Computed values

hydroxylated α-cristobalite SiO2(101) with 4.9 single silanols per nm², reaction O-Co(iPr-amd)* + HCOOH → O-Co(O2CH)* + HiPr-amd (co-reactant's ligand exchange; following O-H* + Co(iPr-amd)2 → O-Co(iPr-amd)* + HiPr-amd; the grafted Co is bonded to one O and one OH of the surface; iPr-amd = N,N'-diisopropylacetamidinato), A = 1.63 nm² per surface cell by ωB97M-V//r2SCAN+rVV10 (remark: not checked against measurements; the reference surface isn't in its lowest form; the reference surface relaxed to a lower form) -> adsorption energy before reaction (negative if bound) -0.64 eV, reaction energy ΔE, separated reactants → separated products 0.25 eV, overall reaction energy at the best site found, separated reactants to separated products 0.02 eV, reaction energy excluding product desorption (separated reactants to adsorbed products) -1.42 eV, desorption energy of the gaseous product 1.67 eV
slab of Ge(110) whose top-layer atoms are each capped with one F, etch step (*Ge)(*GeF)GeF2 + H2O(g) → (*Ge)GeF2(OH) + *GeHF (H2O breaking the Ge-Ge chain bond; once the site has reacted with 1 F2), simulation cell of 1.36 nm² by HSE06-D3(BJ)//r2SCAN+rVV10 (remark: not checked against measurements) -> reactant adsorption energy (negative if bound) -0.63 eV, ΔE (separated reactants → product) -0.31 eV
monoclinic HfO2, S-F pair (S_{O}–F_{i}), charge 0, spin 1/2, on the O site with 3 Hf at a mean 2.08 Å, about C1 symmetry, nucleus: S with 3 O at 2.24 to 2.53 Å, 4 Hf at 2.45 to 2.64 Å and 1 F at 2.54 Å, part of the defect and with the most spin by HSE06 (remark: this charge is never the stable one) -> C_Q(³³S) -29.8 MHz, EFG asymmetry parameter η 0.10, spin-up minus spin-down electron count in the atom's Voronoi cell 0.519 electrons, s-orbital spin population in the atom's PAW sphere 0.013 electrons, p-orbital spin population in the atom's PAW sphere 0.359 electrons, N_d↑ − N_d↓ in the atom's PAW sphere 0.005 electrons
Cu (space group Fm-3m), ordered alloy with P on 1 of 16 Cu sites, neutral Cu15P cell of symmetry Im-3m, in tension along [110], other stresses relaxed by GGA-PBEsol -> true stress at 1% tensile strain 1.32 GPa, true stress at 2.5% tensile strain 2.84 GPa, true stress at 5% tensile strain 4.34 GPa, true stress at 6.2% tensile strain 4.63 GPa, true stress at 7.5% tensile strain 4.72 GPa, true stress at 8.1% tensile strain 4.63 GPa